Calculated properties

formula  symmetry  method  result
BaZn2InSn  I-4m2  PET-MAD-S 1.6 (machine-learned potential)  elastic constant C44 40.80 GPa; Poisson's ratio (Hill average) 0.225; longitudinal speed of sound in a polycrystal 3.585 km/s; transverse speed of sound in a polycrystal 2.135 km/s; elastic Debye temperature 240.1 K
AgSbSn  Pmc21  TM  calculated band gap 0.0 eV